Calculated properties

| compound | system | method | result |
|---|---|---|---|
| second intermediate in the cleavage of the Ti–O bond of the TiO2 cluster model Ti(OH)3-OTi(OH)3 by HF2⁻ in aqueous solution | 2 further explicit waters, etchant at 1 mol/L, a path on which the metal first binds the new group; at this point: with the bond whole and a new group other than water on the metal | B3LYP-D4/C-PCM | Ti-O distance (bond to the leaving group) 1.967 Å |
| second intermediate in the aqueous cleavage of the Ti-O bond of TiF3-OSi(OH)3 (a cluster model of a silicate of Ti) by HF2⁻ | 3 further explicit waters, etchant at 1 mol/L, a path on which the metal first binds the new group; at this point: with the bond whole and a new group other than water on the metal | B3LYP-D4/C-PCM | Ti-O distance (bond to the leaving group) 1.895 Å |
| first transition state in the aqueous cleavage of the Ti-O bond of TiF3-OSi(OH)3 (a cluster model of a silicate of Ti) by HF with H3O⁺ | 3 further explicit waters, etchant at 1 mol/L, its parts already together, a path on which the metal first binds the new group; at this point: Ti-F forms and H transfer | B3LYP-D4/C-PCM | Ti-O distance (bond to the leaving group) 1.816 Å; magnitude of the imaginary frequency 93 cm-1; Ti-F distance (forming bond) 2.836 Å; angle between the forming bond and the bond to the leaving group 75 degrees |
| second intermediate in the aqueous cleavage of the Ti-O bond of Ti(OH)3-OTi(OH)3 (a cluster model of TiO2) by acetic acid | 3 further explicit waters, etchant at 1 mol/L, a path on which the metal first binds the new group; at this point: with the bond whole and a new group other than water on the metal | B3LYP-D4/C-PCM | Ti-O distance (bond to the leaving group) 2.049 Å |
| intermediate minimum on the reaction profile for Ti–O scission by the F⁻ anion in the water-solvated TiO2 model cluster Ti(OH)3-OTi(OH)3 | 1 further explicit water, etchant at 1 mol/L, a path on which the metal first binds the new group; at this point: with the bond whole and a new group other than water on the metal | B3LYP-D4/C-PCM | Ti-O distance (bond to the leaving group) 1.864 Å; Ti-F distance (new bond) 1.848 Å; angle between the new bond and the bond to the leaving group 109 degrees |